First-principles data

Calculations on a neutral vacant I site (site 1 of 2) in BiTlNa2I6 in R3 (cell size N_atoms = 30) with DD-r2SCANH yield a theoretical largest spacing between adjacent energy levels near the Fermi level of 2.369 eV, a theoretical electronic gap between occupied and empty levels of 2.369 eV, a total magnetic moment per cell of 1 Bohr magnetons and a max. atomic spin moment m_s of 0.416 Bohr magnetons.
With HLE16, we obtain for a Cd substitutional on In in a sheet of In2Si2P3Br3 (doped with 25% cadmium) a theoretical largest spacing between adjacent energy levels near the Fermi level of 1.826 eV and a theoretical electronic gap between occupied and empty levels of 0.000 eV.
With GW (G₀W₀@r2SCAN), we obtain for a Sb substitutional on S (site 3 of 7) in P2S7 in P-1 (on 1 of 28 sublattice sites) a theoretical largest spacing between adjacent energy levels near the Fermi level of 2.052 eV and a theoretical electronic gap between occupied and empty levels of 2.052 eV.
With evGW@r2SCAN, we obtain for Al substituting for In in InGa3As2Sb2 in C2 (1 in 4) a theoretical largest spacing between adjacent energy levels near the Fermi level of 0.887 eV and a theoretical electronic gap between occupied and empty levels of 0.887 eV.
With hybrid DFT (HSE06), we obtain for a N substitutional on O in ScSrPO in Pmc2_1 (on 1 of 8 sublattice sites) a theoretical largest spacing between adjacent energy levels near the Fermi level of 2.206 eV and a theoretical electronic gap between occupied and empty levels of 0.000 eV.
With r2SCAN+D3(BJ), we obtain for a Ge substitutional on In (site 1 of 4) in AlIn2As3 in P1 (on 1 of 12 sublattice sites) a theoretical largest spacing between adjacent energy levels near the Fermi level of 0.552 eV and a theoretical electronic gap between occupied and empty levels of 0.000 eV.
With TM, we obtain for a Se substitutional on S (site 1 of 3) in Li2B2S5 in Cmcm (on 1 of 30 sublattice sites) a theoretical largest spacing between adjacent energy levels near the Fermi level of 2.510 eV and a theoretical electronic gap between occupied and empty levels of 2.510 eV.
With hybrid DFT (HSE06), we obtain for a Ga substitutional on Mg in rock-salt MgO (doped with 12.5% gallium) (remark: doubtful: the run may have ended in a false, metastable or unconverged electronic or spin state) a theoretical largest spacing between adjacent energy levels near the Fermi level of 3.973 eV, a theoretical electronic gap between occupied and empty levels of 0.000 eV, a total magnetic moment per cell of 0.111 Bohr magnetons and a max. atomic spin moment m_s of 0.048 Bohr magnetons. Experimentally, undoped MgO (Fm-3m) has a band gap of 7.83 eV.
Calculations on a Tl substitutional on Hg in HgMg2Se3 in Cc (on 1 of 6 sublattice sites) with optB86b-vdW yield a theoretical largest spacing between adjacent energy levels near the Fermi level of 0.872 eV and a theoretical electronic gap between occupied and empty levels of 0.000 eV.
Calculations on ordered Mg0.5Zn0.5O in P6_3mc with MS1 yield a theoretical largest spacing between adjacent energy levels near the Fermi level of 2.033 eV and a theoretical electronic gap between occupied and empty levels of 2.033 eV. Measurements on Mg0.5Zn0.5O (alloy) find a band gap of 4.5 eV (film).
With r2SCANh, we obtain for a Ge substitutional on Sn in PtSnHfS6 in P3m1 (on 1 of 4 sublattice sites) a theoretical largest spacing between adjacent energy levels near the Fermi level of 1.447 eV and a theoretical electronic gap between occupied and empty levels of 1.447 eV.
Calculations on ordered WSe0.5Te1.5 in Cm with LAK yield a theoretical largest spacing between adjacent energy levels near the Fermi level of 1.035 eV and a theoretical electronic gap between occupied and empty levels of 1.035 eV.